r²SCAN+U and PBEsol+U gives Cr4Zr3NbF24 (Pm) a ν of the strongest IR band of 513 cm^-1, an intensity of the strongest IR band of 1887 km/mol, a total infrared absorption intensity of 12432 km/mol and a highest LO frequency of the IR-active modes of 647 cm^-1.
r2SCAN predicts that Co4Fe3Ge2 (P-3m1) has a pressure shift rate of the highest-frequency vibrational mode of 2.2 cm-1/GPa, a Grüneisen parameter γ_i of the highest-wavenumber mode of 1.42, a lowest Grüneisen parameter among modes from 50 cm-1 upward of 1.4 and a modulus of volume elasticity of 182 GPa.
r2SCAN predicts that PtCa2Ge3 (P6/mmm) has a phonon energy ħω below which 50% of the resistivity ρ(77 K) arises of 10 meV.
HSE06 with spin–orbit coupling predicts that PtGeS (Pca21) has a thermopower S (undoped, T = 900 K) of -204 uV/K.
r2SCAN gives Gd2CF2 (P-3m1) a total magnetic moment per atom of 0.0 Bohr magnetons per atom.
r²SCAN+rVV10 gives Ba2Se3S (P1) (remark: without LO-TO splitting) an ω_max(Γ) of 356 cm^-1.
r2SCAN gives DySeO3Cl (Pnma) an RMS atomic displacement (Dy, a axis, 298 K) of 0.102 angstrom, a b-axis RMS displacement of Dy at 298 K of 0.079 angstrom, an rms thermal displacement of Dy atoms parallel to c at 298 K of 0.083 angstrom, an RMS atomic displacement (Se, a axis, 298 K) of 0.098 angstrom, a b-axis RMS displacement of Se at 298 K of 0.097 angstrom and an rms thermal displacement of Se atoms parallel to c at 298 K of 0.099 angstrom.
r2SCAN predicts that MgZn2CrN4 (Pmn21) has an RMS atomic displacement (Mg, a axis, 298 K) of 0.076 angstrom, a b-axis RMS displacement of Mg at 298 K of 0.080 angstrom, an rms thermal displacement of Mg atoms parallel to c at 298 K of 0.086 angstrom, an RMS atomic displacement (Zn, a axis, 298 K) of 0.079 angstrom, a b-axis RMS displacement of Zn at 298 K of 0.077 angstrom and an rms thermal displacement of Zn atoms parallel to c at 298 K of 0.079 angstrom.